Computed values

interstitial hydrogen in amorphous indium gallium zinc oxide (In:Ga:Zn = 1:2:1) (sample #8 (171 atoms), Fermi level at the CBM, relative to ½H₂) was studied in HSE06 (relaxed in HSE06) (remark: a learned potential made the glass; the activation energy is too high, to judge by measurements), where its E_form,min + E_mig (long-range), charge +1 equals 0.63 eV.
Within r2SCAN+rVV10, the reaction Si-N + HF → Si-F + H-N of one molecule with one Si-N bond in a-Si₄O₅N₂ (pre-reaction complex at one 1.62 Å bond chosen for a low-energy transition state, attacked Si bonded to 4 N, leaving N bonded to 2 Si, Si–N–Si angle 142°) (remark: a learned potential made the glass) is found to have a Si–N distance (attacked atom to leaving atom) of 1.64 Å, a distance from the molecule-derived F to the attacked Si site of 2.88 Å, a F–H distance (F from the molecule, H the transferred atom) of 0.98 Å and a leaving N–transferred H separation of 1.70 Å.
Gold at the hafnium position in monoclinic hafnium(IV) oxide (M_tot = 0 μ_B at q = +1, M_tot = 1 μ_B at q = 0, metastable state at q = 0) was studied in DD-r2SCAN (remark: one charge is never the lowest (negative U)), where its configuration coordinate displacement ΔQ for the +1/0 transition equals 2.26 amu^½ Å and its largest single-atom relaxation between charge states +1 and 0 equals 0.26 Å.
Within PBEsol, wurtzite AlN with 12.5% Mg and 12.5% Hf on the cation sublattice (zero stress, one Al₃₆Mg₆Hf₆N₄₈ special quasirandom structure (SQS), single-domain) (remark: not checked against measurements) is found to have an elastic modulus C11 of 312 GPa, an elastic modulus C12 of 140 GPa, an elastic modulus C13 of 120 GPa, an elastic modulus C33 of 222 GPa and an elastic modulus C44 of 98 GPa.
a free-standing (011) slab of monoclinic (P21/c) ZrO₂ with 8 cation layers (lateral cell dimensions optimized, as-cut areas used, no adsorbates) was studied in r2SCAN+rVV10 (remark: not checked against measurements; the k-mesh can miss a band edge), where its two-surface average ionization energy (IE) equals 6.48 eV, its electron affinity referenced to the mean vacuum level of the two surfaces equals 2.20 eV and its calculated E_gap (counting any surface states) equals 4.28 eV.
Se substituting for N in free-standing single-layer h-BN was studied in r2SCAN+rVV10 (remark: such values missed their lab check), where its (+1/0) defect level above the top of the valence band equals 2.50 eV, its ε(+1/0) vs. vacuum equals -3.54 eV, its (0/−1) defect level above the top of the valence band equals 3.99 eV and its ε(0/-1) vs. vacuum equals -2.06 eV.
Gallium at the hafnium position in ordered Hf₀.₅Zr₀.₅O₂ in Pc (polar orthorhombic phase, Hf and Zr in alternate (001) planes, charge 0, spin 1/2, about C1 symmetry, nucleus: Hf with 7 O at 2.03 to 2.28 Å, 4.7 Å from the atom with the most spin) was studied in HSE06 (remark: a lower, rearranged state exists; the isotropic part lacks core polarization), where its ¹⁷⁷Hf HFC principal value Aii (lowest in magnitude) equals 1.65 MHz, its ¹⁷⁷Hf A-tensor eigenvalue of intermediate magnitude equals 1.70 MHz and its hafnium-177 hyperfine interaction tensor eigenvalue farthest from zero equals 4.20 MHz.
Sr₂Cu₂O₅ in Pbam (crystal structure from r2SCAN, cell edges c, a, b in order of increasing length) was studied in r2SCAN+SOC (remark: it has a gap, or nearly one, in some functional, so may be no metal), where its (ρ₀λ)_a, constant mean free path equals 78.5 ×10⁻¹⁶ Ω m², its ρλ along the b axis at constant λ equals 138 ×10⁻¹⁶ Ω m², its product of bulk resistivity and electron mean free path for current along c, with constant mean free path equals 29.9 ×10⁻¹⁶ Ω m² and its ρλ product (constant mean free path, from the direction-averaged conductivity) equals 56.1 ×10⁻¹⁶ Ω m².
Within r2SCAN+rVV10, the band of the Hf-O stretch of OH bonded to Hf (the 3rd highest in wavenumber of 3 such; 2 modes per cell) at the reacting site before the step Hf-O-H* + SiCl4 → Hf-O-SiCl3* + HCl (earlier: HfCl4 binds at O-H and loses Cl as HCl, then H2O replaces the grafted group's Cl with OH, releasing HCl (three times)) on Q³ α-cristobalite SiO₂(101) surface (4.9 SiOH nm⁻²) (computational cell 1.6 nm² in area) (remark: such values missed their lab check in r2SCAN+rVV10) is found to have a harmonic freq. (intensity-weighted avg.) of 546 cm^-1 and a ν̃_harm with H replaced by ²H of 496 cm^-1.
A Zn atom (bonded to 4 O and 1 H; to 4 O without the defect; 1.71 Å from the defect) at interstitial H (charge -1; as H on metal; nearest metals Ga at 1.6 Å, Zn at 1.7 Å, Ga at 3.1 Å, Ga at 3.1 Å and Ga at 3.1 Å) in InGaZnO₄ (amorphous, low density, 5.53 g/cm³) was studied in r²SCAN (remark: not checked against measurements; a learned potential made the glass; usually not the lowest form at this charge; without the cell's charged background, about 0.2 eV higher per unit of positive charge; with the core hole its sign may differ), where its initial-state chemical shift of the Zn 1s binding energy from its mean in the defect-free film equals 0.09 eV and its initial-state Zn 1s core-level shift (CLS) from the same atom's binding energy in the pristine structure equals -0.03 eV.
AlCl₃ over fluorinated c-In₂O₃(111) (bixbyite, 3.4 F_br per nm²) (molecular adsorption, coverage 0.56 nm⁻²) was studied in r2SCAN+rVV10 (remark: a bond of the surface opens), where its shortest adsorbate–surface Cl–In distance equals 2.72 Å, its shortest adsorbate–surface Al–F distance equals 1.71 Å and its largest Al-Cl bond length change, adsorbed minus free molecule equals 0.114 Å.
the gas-phase reaction e + HfCl₃(OSiH₃) → HfCl₂(OSiH₃) + Cl⁺ + 2e was studied in ωB97M-V//ωB97X-D3(BJ) (remark: not checked against measurements), where its thermochemical threshold Eth(0 K) equals 18.28 eV.